First-principles data

HfZrNb2N4 (space group Pmm2) was studied in PBEsol, where its volume per atom equals 11.0 Å^3/atom.

Within r²SCAN, WMoRu5Ir (space group Amm2) is found to have a mean density of states in a window of roughly ±0.2 eV centred on EF of 0.803 states/eV per atom.